r2SCAN+rVV10//rev-vdW-DF2 predicts that the reaction Al(Me-amd)Cl* → AlCl* + Me-amd* on Al-terminated NiAl(100) (Me-amd: N,N'-dimethylacetamidinate) (remark: the same calculation in rev-vdW-DF2 missed its lab check) has an activation energy from the adsorbed reactant of 0.76 eV.

optB88-vdW//rev-vdW-DF2 gives *CO2 → *CO + *O over Ir(100) (remark: the same calculation in rev-vdW-DF2 missed its lab check) an activation energy from the adsorbed reactant of 0.05 eV and an E_TS − E(gas-phase reactant) of -0.20 eV.

rev-vdW-DF2 gives CH3NH* → CH3N* + H* on Al/Cu-terminated θ-CuAl2(101) (remark: this method missed its lab check) an activation energy from the adsorbed reactant of 1.33 eV.

optB88-vdW//rev-vdW-DF2 gives the reaction Mo((CH3)3CN)2(N(CH3)2)2* → Mo((CH3)3CN)2(N(CH3)2)* + N(CH3)2* on Si-terminated tetragonal MoSi2(112) precovered with 2.4 N(CH3)2 per nm² (surface cell area 1.65 nm²) (remark: the same calculation in rev-vdW-DF2 missed its lab check on clean surfaces' barriers; the surface itself rearranges; the layer rearranges into a higher form than its reference, and a lower one may exist) an activation energy from the adsorbed reactant of 0.88 eV and an E_TS − E(gas-phase reactant) of -1.58 eV.

RPBE//rev-vdW-DF2 predicts that the reaction SiHCl3* → SiCl3* + H* on Si-terminated TaSi2(10-12) precovered with 11.8 Si per nm² (1.53 nm² cell) (remark: the reactant is unbound in this method, so this means little) has an activation energy from the adsorbed reactant of 0.56 eV.

r2SCAN+rVV10//rev-vdW-DF2 predicts that the reaction Ni(EtCp)* → Ni(cyclo[C(CHCH3)CHCHCHCH])* + H* on Ni/Si-terminated NiSi(010) (axes b < a < c) (remark: the same calculation in rev-vdW-DF2 missed its lab check; the barrier may be too low, as DFT didn't follow the whole path) has an activation energy from the adsorbed reactant of 0.72 eV.

RPBE//rev-vdW-DF2 gives the reaction Co(Me-amd)2* → Co(CH3NC(CH3)NCH2)(Me-amd)* + H* on Co/Si-terminated CoSi(100) precovered with 10.2 H per nm² (1.56 nm² cell, Me-amd: N,N'-dimethylacetamidinate) (remark: the barrier may be far too high, as the path may not begin at the reactant's lowest pose) an activation energy from the adsorbed reactant of 2.19 eV.

optB88-vdW//rev-vdW-DF2 gives the dissociation step *CHCCHCCHC → *CHCCHCCH + *C on the (100) facet of Rh (remark: the same calculation in rev-vdW-DF2 missed its lab check; the barrier may be too low, as DFT didn't follow the whole path) an activation energy from the adsorbed reactant of 1.03 eV.